Calculated properties

We ran transition-state theory on optB88-vdW//r2SCAN+rVV10 (no better than guessing on published processes) on the initial uptake of bis(acetylacetonato)dioxomolybdenum with no inhibitor on amorphous WO3 with 4.1 OH per nm² (a model of tungsten's native oxide) versus amorphous Si3N4 with 4.3 NH2 and 4.3 NH per nm² (precursor at 10 Pa) (remark: r2SCAN+rVV10 missed its lab check on sticking probabilities; first steps on ideal surfaces, not a film's selectivity; one patch of a glass that a learned potential made; the limits are for a further step that takes 1 s or no time; the slab has a lower form; this approach missed its lab check on selectivity; uptake on Si3N4 may be too low; uptake on oxidised W is rough) and found that its lower bound on log₁₀(r_W,ox/r_Si3N4) for oxidized W at 150 °C is -10.2, its lower bound on log₁₀(r_W,ox/r_Si3N4) for oxidized W at 250 °C is -9.2, its lower bound on log₁₀(r_W,ox/r_Si3N4) for oxidized W at 350 °C is -8.0, its upper limit of log10 of the uptake rate on oxidised W over that on Si3N4 at 150 °C is 0.1, its upper limit of log10 of the uptake rate on oxidised W over that on Si3N4 at 250 °C is -0.6 and its upper limit of log10 of the uptake rate on oxidised W over that on Si3N4 at 350 °C is -0.8.